DFT results

| Compound | Symmetry | Case | Method | Binding energy from the Fermi level [eV] |
|---|---|---|---|---|
| Ti2GeSi3 | C2221 | Ge 3d5/2 core level | DFT-HSE06 | 28.66 |